With r2SCAN meta-GGA, we obtain for Cu occupying a Ni site at the coincidence-site-lattice Σ9 (221)[1-10] symmetric tilt boundary in CsCl-type NiAl (one Ni atom replaced by solute per 0.74 nm² of GB, 2.8 Å from the boundary plane) (remark: not checked against measurements) a ΔE_seg from a substitutional site in bulk NiAl (negative = attractive) of -0.14 eV.